DFT results

[DFT-PBEsol] CoAl [Cm], (010) biaxial strain, ε = +2%: longest Co–neighbour distance in the first coordination sphere = 2.923 Å, out-of-plane strain ε⊥ for the (010) orientation = -1.465 %
[DFT-PBEsol] Co4HfZrSi4 [C2/m], +2% uniaxial strain along [100]: longest Co–neighbour distance in the first coordination sphere = 2.236 Å, average transverse strain = -0.520 %
[DFT (r2SCAN)] PtCo3Ge2Si2 [Pm], under uniaxial strain of +1% in the [001] direction: longest Co–neighbour distance in the first coordination sphere = 2.948 Å, average transverse strain = -0.318 %
[DFT-PBE] Fe4Co3Pt [Cmmm], under uniaxial strain of +1% in the [010] direction: longest Co–neighbour distance in the first coordination sphere = 2.494 Å, average transverse strain = -0.465 %
[DFT (r2SCAN)] CoNiAu2Sn4 [C2/m], (001) biaxial strain, ε = -1.5%: longest Co–neighbour distance in the first coordination sphere = 2.648 Å, out-of-plane strain ε⊥ for the (001) orientation = 1.819 %
[DFT-PBE] Fe3CoB4 [Pm], (001) biaxial strain, ε = -1.5%: longest Co–neighbour distance in the first coordination sphere = 2.146 Å, out-of-plane strain ε⊥ for the (001) orientation = 1.742 %
[DFT-PBE] Co2Al13Cd [Amm2], (001) biaxial strain, ε = +1%: longest Co–neighbour distance in the first coordination sphere = 2.796 Å, out-of-plane strain ε⊥ for the (001) orientation = -1.443 %
[DFT-PBE] CoPd [C2/m], (100) biaxial strain, ε = -1%: longest Co–neighbour distance in the first coordination sphere = 3.012 Å, out-of-plane strain ε⊥ for the (100) orientation = 0.768 %
[DFT-PBEsol] CoFe [Pmm2]: longest Co–neighbour distance in the first coordination sphere = 2.434 Å
[DFT-PBE] RuCoNi2Si8 [P2/m], at 7.5 GPa: longest Co–neighbour distance in the first coordination sphere = 2.307 Å, dilatation ΔV/V = -4.397 %
[DFT-PBE] RuIrCo2 [C2/m], under uniaxial strain of +1.6% in the [010] direction: longest Co–neighbour distance in the first coordination sphere = 2.680 Å, average transverse strain = -0.368 %
[DFT (r2SCAN)] Na2CoSnO4 [C2/m], (001) biaxial strain, ε = -1%: longest Co–neighbour distance in the first coordination sphere = 2.232 Å, out-of-plane strain ε⊥ for the (001) orientation = 0.637 %
[DFT-PBEsol] CoCuAl [Imma], at 4 GPa: longest Co–neighbour distance in the first coordination sphere = 2.340 Å, dilatation ΔV/V = -2.312 %
[DFT-PBE] TiTaNbCo9 [Amm2]: longest Co–neighbour distance in the first coordination sphere = 2.594 Å
[DFT (LDA)] CoFePt2Ni4 [Pmmm], (001) biaxial strain, ε = +1.6%: longest Co–neighbour distance in the first coordination sphere = 2.575 Å, out-of-plane strain ε⊥ for the (001) orientation = -1.871 %
[DFT-PBEsol] CoNi3 [Cmmm], (001) biaxial strain, ε = +1%: longest Co–neighbour distance in the first coordination sphere = 2.471 Å, out-of-plane strain ε⊥ for the (001) orientation = -0.635 %
[DFT-PBE] CoNi3B2 [Fmm2], +1.5% uniaxial strain along [001]: longest Co–neighbour distance in the first coordination sphere = 2.710 Å, average transverse strain = -0.433 %
[DFT-PBE] Fe3CoB2 [Fmm2]: longest Co–neighbour distance in the first coordination sphere = 2.697 Å
[DFT-PBEsol] Co3Pd3In2Bi2 [Pmm2], -1% biaxial strain in the (010) plane: longest Co–neighbour distance in the first coordination sphere = 2.898 Å, out-of-plane strain ε⊥ for the (010) orientation = 0.585 %
[DFT-PBE] Fe2Co2Pd3Ni [P2/m], -1.6% biaxial strain in the (001) plane: longest Co–neighbour distance in the first coordination sphere = 2.722 Å, out-of-plane strain ε⊥ for the (001) orientation = 0.989 %
[DFT-PBEsol] Co5Ni [P2/m], (001) biaxial strain, ε = +1.5%: longest Co–neighbour distance in the first coordination sphere = 2.493 Å, out-of-plane strain ε⊥ for the (001) orientation = -0.811 %
[DFT-PBE] MnFe2CoNi2 [P2/m], under uniaxial strain of +0.8% in the [010] direction: longest Co–neighbour distance in the first coordination sphere = 2.934 Å, average transverse strain = -0.300 %
[DFT (LDA)] FeCo2Ni3 [P2/m], (001) biaxial strain, ε = +1%: longest Co–neighbour distance in the first coordination sphere = 2.475 Å, out-of-plane strain ε⊥ for the (001) orientation = -0.558 %
[DFT (LDA)] monoclinic CoGe, (001) biaxial strain, ε = +2.4%: longest Co–neighbour distance in the first coordination sphere = 2.690 Å, out-of-plane strain ε⊥ for the (001) orientation = -1.437 %
[DFT-PBE] LiCoPO4 [Pnma], +1.5% uniaxial strain along [010]: longest Co–neighbour distance in the first coordination sphere = 2.314 Å, average transverse strain = -0.377 %
[DFT-PBEsol] Pd2PtCo3O6 [C2/m], (010) biaxial strain, ε = +1.5%: longest Co–neighbour distance in the first coordination sphere = 1.915 Å, out-of-plane strain ε⊥ for the (010) orientation = -1.265 %
[DFT-PBE] MnCoNi6 [C2/m], (001) biaxial strain, ε = -1%: longest Co–neighbour distance in the first coordination sphere = 2.497 Å, out-of-plane strain ε⊥ for the (001) orientation = 0.949 %
[DFT-PBE] CoNi3Si8 [Pmmm], (001) biaxial strain, ε = +1%: longest Co–neighbour distance in the first coordination sphere = 2.349 Å, out-of-plane strain ε⊥ for the (001) orientation = -0.752 %
[DFT-PBEsol] NbRuCoAl [P4mm], -2.4% biaxial strain parallel to (001), zero out-of-plane strain (remark: doubtful): longest Co–neighbour distance in the first coordination sphere = 3.009 Å
[DFT-PBEsol] RuCo2NiSi8 [Cmmm], (001) biaxial strain, ε = -2%: longest Co–neighbour distance in the first coordination sphere = 2.311 Å, out-of-plane strain ε⊥ for the (001) orientation = 2.080 %
[DFT-PBE] RuCo5 [P2/m], +1% uniaxial strain along [010]: longest Co–neighbour distance in the first coordination sphere = 2.573 Å, average transverse strain = -0.303 %
[DFT-PBEsol] PtCo3Si4 [Amm2], (010) biaxial strain, ε = +1.5%: longest Co–neighbour distance in the first coordination sphere = 2.839 Å, out-of-plane strain ε⊥ for the (010) orientation = -1.912 %